Simulation summary

At the LAK on r2SCAN geometries level, an O atom (bonded to 2 In and 1 Ga; 3.69 Å from the defect) at interstitial H (charge -1; as a hydroxyl; nearest metals Zn at 2.5 Å, In at 2.5 Å, In at 2.6 Å, Zn at 2.6 Å and In at 3.6 Å) in low-density amorphous structure of InGaZnO4 at 5.24 grams per cubic centimetre (remark: such values missed their lab check; a learned potential made the glass; metals trap two of the electrons, and in HSE06 such forms are almost never as stable as charge +1; includes a lasting rearrangement of the glass) shows a NQCC C_Q for ¹⁷O of 5.42 MHz.